Calculated properties

Q: What does DFT-r2SCAN give for nickel interstitial in amorphous GeS2 (total cell charge -1, mean over cells of the lowest-energy site) (remark: a learned potential made the glass; the guest binds to a flaw of the glass in some cells)?
A: The Bader charge of Ni is 0.54 e and the total magnetic moment is 1 μB.

Task: estimate the DFT-r2SCAN result for nickel interstitial in amorphous La2Si2O7 (total cell charge 0, mean over cells of the lowest-energy site) (remark: a learned potential made the glass).
Answer: Bader charge of Ni 0.18 e and total magnetic moment 0.0 μB